We ran HSE06 on r2SCAN+rVV10 geometries on wz-GaN:Zn,W with 25% Zn and 8.33% W as percentages of all cation sites (zero stress, one Ga32Zn12W4N48 special quasirandom structure (SQS)) (remark: this method missed its lab check) and found that its calculated band gap (counting any defect levels) is 1.1 eV.

We ran r²SCAN on a complex of zinc replacing indium and carbon replacing oxygen (Zn_In–C_O) in cubic In2O3 (charge state +3, at the In site coordinated by 6 O at 2.13–2.23 Å) and found that its Bader charge of O (one atom 3.5 Å from the defect's centre) is -1.26 e, its Bader charge of In (mean over 2 atoms 3.8 Å from the defect's centre) is 1.94 e and its Bader charge of O (one atom 4.1 Å from the defect's centre) is -1.28 e.

When a complex of an arsenic vacancy defect and beryllium replacing aluminum (Vac_As–Be_Al) in AlAs (charge +2, atom: As with 1 Be at 2.21 Å and 3 Al at 2.45 to 2.48 Å, 2.2 Å from the defect) is calculated with r²SCAN, the Bader charge of As (ground state) is -2.04 e and the change in the Bader charge of As (from the perfect crystal) is -0.05 e.

When a complex of an indium vacancy defect and tungsten replacing indium (Vac_In–W_In) in ZnGaInO4 (P2/m, no. 10) (Ga and Zn ordered in rows, charge +1, spin 1/2, on the In site with 6 O at a mean 2.19 Å and the In site with 6 O at a mean 2.19 Å, about C1 symmetry, nucleus: In with 6 O at 2.07 to 2.47 Å, 4.05 Å from the atom with the most spin) is calculated with PBEsol on HSE06 geometries, the quadrupole coupling eQVzz/h of ¹¹⁵In is -229 MHz and the net spin on the atom (in its Voronoi cell) is 0.000 electrons.